DFT results

[DFT-PBEsol] SiO2(101) (α-cristobalite, 4.9 single silanols/nm²), band of the C-O stretch of O bonded to C and Hf (mixed with the rock of CH3 bonded to C; the higher in wavenumber of 2 such; one mode per cell) at the reacting site after the step O-H* + Hf(OiPr)4 → O-Hf(OiPr)3* + iPrOH, lateral cell size 1.6 nm² (remark: another conformer than in r2SCAN+rVV10; the product may have lower forms): mean length of the stretching bonds = 1.413 Å
[rev-vdW-DF2] otherwise H-terminated Si(001)-2×1, band of the symmetric Ge-H stretch of GeH3 bonded to Si (one mode per cell) at the reacting site after the step Ge2H6(g) → GeH3* + GeH3* (at the two atoms of one dimer (bare Si and bare Sn)), lateral cell size 2.4 nm² (remark: the product may have lower forms): mean length of the stretching bonds = 1.543 Å